DFT results

[r²SCAN+rVV10] amorphous Al2O3 with 7.2 OH groups/nm², surface O atom (bonded to 3 Al; 3.0 Å below the adsorbate-free surface's top heavy atom) beside reacted SiMeCl3 (split into CH3Cl2Si (on O) and Cl (with no bond to the surface)), 0.90 nm⁻² coverage (remark: one small patch, and a learned potential made the glass; the surface is metastable, as it has a lower form; other products may be lower): smallest bond length d(O–Al) = 1.74 Å, max. O-Al bond distance = 1.86 Å
[HSE06 on r²SCAN geometries] a-InGaZnO4 obtained at a quenching rate of 270 K ps⁻¹, O atom (bonded to 1 In, 2 Ga and 1 Zn; 3.84 Å from the defect) at an O vacancy holding two H (charge +2; as one H on metal and a hydroxyl; the missing O was bonded to 3 Zn; nearest metals Zn at 1.8 Å, Zn at 2.2 Å, Zn at 2.5 Å, Zn at 3.2 Å and In at 3.7 Å) (remark: such values missed their lab check; a learned potential made the glass): ¹⁷O NMR quadrupolar coupling parameter C_Q = 3.73 MHz
[PBEsol on rescaled r²SCAN geometries] zirconium nitride (Fm-3m), unsupported nanowire of diameter 0.81 nm with its axis along [110], made, 14-atom Zr7N7 repeat unit (remark: another spin state competes): N(E_F) = 0.560 states/(eV atom)
[ωB97M-V/SMD//B3LYP-D4] water-solvated Si(OH)2F-OH, reactant state, dash marks the bond to be attacked: Si–O(leaving group) Wiberg bond index = 0.77, IAO partial charge of the central Si = 2.03 e, q_IAO(leaving O) = -0.91 e, HOMO level = -11.903 eV, LUMO energy (may be a diffuse state) = 0.567 eV